First-principles data

r2SCAN+U+rVV10 predicts that VWCl6 (P-31m) has a shear modulus of 7 GPa and a Young's modulus of 18 GPa.

r2SCAN+rVV10 gives Ba(IO₃)₂·H₂O (P-1) a shear modulus of 18 GPa and a Young's modulus of 46 GPa.